formula; system; method; remark; infrared intensity gained (per cell, as that of one line of the same height) [km/mol]
pristine hexagonal La2O3(0001); "gain peak (mostly the antisymmetric deformation of CH3 bonded to Si; the lower in wavenumber of 2 such) in the infrared difference spectrum (after less before, reacting groups only, field normal to the surface, 20 cm-1 line width) of the step SiMe3(NMe2) → SiMe3* + NMe2*, cell area 1.2 nm²"; r2SCAN+rVV10; "not checked against measurements; the product may have lower forms"; 1.5